First-principles data

Within r²SCAN+U, Ca2TaWO6 (R3) (for T = 300 K) is found to have a κL,a of 3.5 W/(m K), a κph ∥ b of 3.5 W/(m K) and a lattice thermal conductivity κl in the c direction of 2.9 W/(m K).
Sr2MnHfO6 (C2/m) (for T = 600 K) was studied in r²SCAN+U, where its κL,a equals 2.4 W/(m K), its κph ∥ b equals 2.4 W/(m K) and its lattice thermal conductivity κl in the c direction equals 2.6 W/(m K).
Na6MnO4 (P63mc) (at 300 K) was studied in r²SCAN+U, where its lattice thermal conductivity equals 2.0 W/(m K), its isotopically pure κph equals 2.0 W/(m K), its lattice contribution to the thermal conductivity with 100 nm grains equals 1.7 W/(m K), its thermal diffusivity due to phonons equals 0.72 mm²/s, its CV equals 2.71 MJ/(m³ K) and its heat-capacity-weighted relative anharmonic linewidth (% of phonon frequency) equals 6.5.
Ag2As2Se5 (C2/m) (for T = 300 K) was studied in r²SCAN+rVV10 (remark: metallic, and in good metals electrons carry most of the heat; the lattice part leaves out scattering by electrons, so may be too high), where its κph ∥ b equals 1.7 W/(m K).